Calculated properties

Ir₂NbGa (space group I4/mmm, no. 139) | DFT (r2SCAN) | volume per atom 15 Å³/atom
γ-titanium aluminide (space group P4/mmm, no. 123) | r2SCAN, for the best-conducting or the mean polarisation (remark: above a zero of ε1 at 1.44 eV that is too damped to count) | first plasmon energy E_p (best-conducting or mean polarisation) 17.10 eV
NbSiSb (space group P4/nmm, no. 129), element: Sb | r2SCAN, harmonic | min ω_opt(Γ) (r2SCAN, < 0 if imaginary) 109 cm⁻¹ | highest zone-centre mode frequency from r²SCAN, neglecting LO–TO splitting 378 cm⁻¹ | minimum r2SCAN phonon frequency at cell-doubling zone-boundary points (negative if imaginary) 71 cm⁻¹ | wavenumber of the largest imaginary mode at the r²SCAN level (written as negative, 0 if absent) 0 cm⁻¹ | maximum phonon frequency (r2SCAN) 403 cm⁻¹ | mean vibrational frequency from the r²SCAN functional 221 cm⁻¹
ZrIn₂ (space group I4₁/amd, no. 141) | DFT (r2SCAN) | magnetization M 0.0 μ_B/atom